First-principles data

| formula | symmetry | case | method | computed E$_{gap}$ [eV] | observed |
|---|---|---|---|---|---|
| Sr2ScNbO6 | P21/c | (010) surface, 8.5 Å film | r²SCAN | 3.3 | - |
| AgCu$_{3}$S$_{2}$Se$_{4}$Si$_{2}$ | P1 | - | HSE06 | 1.9 | - |
| CV$_{2}$ | - | (110) thin film, about 7 Å thick | HSE06 | 0.0 | - |
| Co$_{5}$IrNi (100) surface | I4mm | 6.3 Å film | PBEsol | 0.0 | - |
| CaTi2Ir3 | P4/mmm | - | PBEsol | 0.0 | - |
| InLaO$_{4}$Rb$_{2}$ | P2/m | - | r²SCAN-L | 2.1 | - |
| Cd2SeTe | Pmn21 | (110) surface, 8.0 Å film | HSE06@PBE | 1.7 | - |
| As$_{2}$NaPb$_{2}$Rb (11$\bar{2}$0) surface | P3m1 | 4.3 Å film | AM05 | 0.9 | - |
| TeZn | C222 | - | HSE12 | 1.6 | TeZn (F-43m): band gap = 2.28 eV (298 K) |
| Al$_{2}$CoIr | - | (110) thin film, about 10 Å thick | r²SCAN | 0.0 | - |
| CuGa$_{2}$Hf$_{2}$ | P4/mbm | - | r²SCAN | 0.0 | - |
| Ag$_{3}$KTe$_{2}$ (100) surface | C2/m | 15.7 Å film | HSE06 | 0.9 | - |
| Ag4CuIn | P3m1 | (11-20) surface, 5.9 Å film | HSE12 | 0.0 | - |
| face-centered cubic Pd (111) surface | - | 13.4 Å film | optB88-vdW | 0.0 | bulk Pd (Fm-3m): band gap = 0 eV (a metal, no gap) |
| RhPd2Cu5 | I4/mmm | (100) surface, 7.6 Å film | HSE06 | 0.0 | - |
| OSn$_{2}$Sr$_{6}$ | P$\bar{3}$m1 | - | sX-LDA | 0.0 | - |